First-principles data

According to rSCAN, ordered HgTe₀.₂₅Se₀.₇₅ (No. 215) (remark: doubtful: it includes the strain energy of another functional's geometry) has a mixing enthalpy with respect to F4̄3m HgTe and F4̄3m HgSe of 8.082 meV/atom.